Al1 Fe1 Ge1 [P4/nmm] / HSE06 / calculated E_g 0.0 eV
Ba2BiNbO6 [C2/m] / PBEsol / Θ_D (elastic) 330.5 K
PbZrO3 [Cm] / RS-DDH / calculated E_g 3.9 eV
Cu1 Ni2 Pd1 [P2/m] / BLYP+SOC / DOS within ~0.4 eV of E_F 1.317 states/eV per atom / largest single-site spin moment (m_max) 0.572 Bohr magnetons / max. abs. orbital moment on a single atom 0.059 Bohr magnetons